the Cs₄RuO₄ (001) surface (#87) (8.8 Å slab) was studied in DFT (PBEsol) (remark: not the ground state), where its ionization potential (IP) equals 2.07 eV.